Crystal, Case, Theory, Remark, "Grafting density σ with minimum energy per molecule (σ = 2.86, 3.58 or 4.09) [molecules/nm²]"
clean molybdenum (110) surface, "ordered monolayer of the phosphonic acid C6H2F5O3P (R-PO(OH)2 → RPO3H* + ½ H2, R = pentafluorophenyl)", BEEF-vdW on rev-vdW-DF2 geometries, this kind of calculation missed its lab check, 4.09